Calculated properties

According to LAK ΔSCF on r²SCAN geometries, an O atom (bonded to 3 Hf at 2.12 to 2.18 Å and 1 Ti at 2.25 Å; 5.1 Å from the defect's centre; 2.2 Å into the monoclinic HfO2(010) from the electrode's outer plane) at an O vacancy (4.2 Å into the monoclinic HfO2(010) from the electrode's outer plane) in a stack of (010)-oriented monoclinic HfO2 between two (001)-oriented TiN electrodes (remark: atoms' shifts narrowly missed their lab check; one small model of the interface; the stack has a lower, rebuilt form; atoms move off their sites) has an O 1s core-level shift relative to the same atom in the defect-free structure of 0.84 eV.
According to r²SCAN+rVV10//rev-vdW-DF2, CHCHCCCH adsorbed on Ni/Si-terminated NiSi(111) (remark: the same calculation in rev-vdW-DF2 missed its lab check) has a ΔE_form (ref. CH4(g) and H2(g)) of 6.44 eV.
According to r²SCAN, the Cu vacancy on Al/Cu-terminated θ-CuAl2(101) (lowest-energy surface reconstruction found within the (1×1) cell) (remark: not checked against measurements; this form of the face wouldn't be stable in equilibrium) has a ΔE_f^eff vs. stoichiometric bulk at 300 °C of 0.22 eV.
At the r²SCAN+rVV10 level, Pt(MeCp)Me3 adsorbed on Ru(0001), with a quarter layer of O in hcp hollows (2×2) (molecular adsorption, coverage 0.99 nm⁻²) (remark: partly dissociated, with a bond stretched by over 18%) shows a shortest bond length between an C atom of the adsorbate and an Ru atom of the surface of 2.21 Å, a shortest bond length between an Pt atom of the adsorbate and an O atom of the surface of 2.27 Å, a shortest bond length between an H atom of the adsorbate and an Ru atom of the surface of 1.91 Å, a largest change in Pt-C bond length on adsorption of 1.461 Å, a largest change in carbon-carbon bond length on adsorption of 0.060 Å and a largest change in C-H bond length on adsorption of 0.047 Å.
At the PBEsol ΔSCF on r²SCAN+rVV10 geometries level, a surface Si atom (bonded to 4 O; 2.1 Å below the surface's top heavy atom; one of 2 alike) of amorphous SiO2 with 4.1 Si-CH3 per nm² (remark: its lab check passed, but had no case like this; one small patch, and a learned potential made the glass) shows an E_B(Si 2p3/2) (E_vac = 0, calibrated to one experimental line) of 107.85 eV and a ΔE_B(Si 2p3/2) relative to the substrate line of 0.01 eV.
At the r²SCAN level, a vacancy of In next to a vacancy of O in InGaZnO4 (P2/m) (with its cations ordered, on the In site with 6 O neighbours at a mean 2.19 Å and the O site with 3 In + 1 Zn neighbours at a mean 2.12 Å, net spin 1 μB at charge +2 and 2 μB at charge +1, in a metastable form at charge +1) (remark: one charge is never the lowest (negative U); a lower electronic state was found; one charge would lose its carrier to a band) shows a total mass-weighted distortion ΔQ (+2/+1) of 4.55 amu^½ Å and a max. atomic displacement, +2/+1 of 0.38 Å.
At the rev-vdW-DF2 level, SiO* → O* + Si* on Al/Ir-terminated IrAl(110) (remark: this method missed its lab check; a pose that displaces a surface atom is lower; only an estimate, as no saddle converged) shows a forward barrier E_a,fwd, referenced to the adsorbed reactant of 0.42 eV.
At the r²SCAN level, the Σ57 (871)[-111] symmetric tilt grain boundary in fcc Al (remark: this method missed its lab check; may depend on the cell's size) shows a GBE of 0.471 J m-2 and an excess volume per unit interface area of 0.26 Å.
According to r²SCAN ΔSCF on HSE06 geometries, a C atom (bonded to 3 Si at 1.80 Å; 0.0 Å from the defect's centre; 0.8 Å into the 4H-SiC from the interface at the C face (000-1) of 4H-SiC) at a C dangling bond (backed by three Si) (charge -1; 0.8 Å into the 4H-SiC from the interface at the C face (000-1) of 4H-SiC) in a stack of SiO2 on the polar planes of SiC (4H polytype, model 4) (remark: atoms' shifts narrowly missed their lab check; one small model of the interface) has an E_B(C 1s) − ⟨E_B⟩(C 1s inside defect-free 4H-SiC) of -1.84 eV.
At the HSE06 on r²SCAN+rVV10 geometries level, a vacuum-separated ZrO2 (001) slab containing 6 cation planes and constructed from the nonpolar orthorhombic structure (space group Pbcn) (top and bottom surfaces each with 1 H2O added per 28 Å², Miller indices of the 5.0 × 5.6 × 5.2 Å cell) (remark: the same calculation in r2SCAN+rVV10 missed its lab check; the Pbcn crystal isn't quite a minimum; it may have no barrier to the lower form; rough, as the bare film leaves this phase; only metastable) shows a ΔE_ads per H2O vs. the bare slab (exothermic if negative) of -1.252 eV.
According to LC-ωPBE-D3(BJ)/SMD//B3LYP-D4 with no outer waters, the aqueous conversion of [Ni(HO2)2(H2O)4] (octahedral, triplet, ligand bound by 2 O, protonated at O ×2) to [Ni(HO2)(H2O2)(OH)(H2O)3] (octahedral, triplet, ligand bound by 2 OH, protonated at O and coordinated O ×2) (balanced by liquid water; ligand, in any protonation state: peroxide) (remark: not checked against measurements) has a standard-state Gibbs free energy change (25 °C) of 4.6 kJ/mol.
According to r²SCAN+rVV10, orthorhombic HfO2 (space group Pbca, antipolar) (in-plane lattice fixed to the polar phase's (011) plane at -2% biaxial strain, most stable orientation of this phase) (remark: not checked against measurements) has an energy relative to the polar orthorhombic Pca2_1 film of -24.2 meV per formula unit.
At the HSE06 (partly with r²SCAN force constants) + T-matrix and Boltzmann transport level, niobium substituting for germanium (Nb(Ge)) in zinc-blende Ge0.5Si0.5 (F-43m, cubic) (ordered model, q = -1, spin moment 2 μ_B, without phonon-carrier scattering, n_def = 1×10²⁰ cm⁻³) (remark: the same calculation in r2SCAN missed its lab check on dopants that give free carriers; leaves out scattering by the defect's spin or reorientation; from a small supercell, whose images affect the defect strongly; the real, disordered material conducts heat much less well) shows a lattice thermal conductivity at 300 K with defect scattering from the mass difference only of 117 W/(m K) and a κ_L (300 K, defect IFC perturbation only) of 52.2 W/(m K).
According to r²SCAN + transition-state theory, interstitial H in amorphous In2O3 (mean over samples) (remark: a learned potential made the glass; the activation energy is too high, to judge by measurements) has a log D (base 10, D in cm²/s) at 100 °C with E_F pinned at the CBM and trapping in the -1 charge state of -18.8, a log D (base 10, D in cm²/s) at 200 °C with E_F pinned at the CBM and trapping in the -1 charge state of -15.1, a log D (base 10, D in cm²/s) at 300 °C with E_F pinned at the CBM and trapping in the -1 charge state of -12.7 and a log D (base 10, D in cm²/s) at 400 °C with E_F pinned at the CBM and trapping in the -1 charge state of -11.1.
At the r²SCAN level, (110) cleavage of RuAl (Pm-3m, cubic) (cleavage across an interplanar gap of 2.11 Å, exposing Ru and Al atoms on each side) (remark: r2SCAN probably overstates the clean faces' magnetism) shows a cohesive stress at a rigid separation of 1.05 Å of 25.5 GPa, a cohesive stress at a rigid separation of 1.4 Å of 17.0 GPa, a cohesive stress at a rigid separation of 1.9 Å of 8.94 GPa, a cohesive stress at a rigid separation of 2.6 Å of 3.32 GPa and a cohesive stress at a rigid separation of 3.6 Å of 0.73 GPa.
At the r²SCAN+rVV10//rev-vdW-DF2 level, the elementary step CH3CH2CH* + * → CH3CH2C* + H* on C54-TiSi2(111) with Si termination (remark: the same calculation in rev-vdW-DF2 missed its lab check) shows a forward barrier E_a,fwd, referenced to the adsorbed reactant of 0.63 eV.